[LDA] orthorhombic Mg2Ga3AlO8 [#44], neutral gallium vacancy defect (4-fold site), 28-atom supercell, referenced to the pure elements: formation energy = 10.66 eV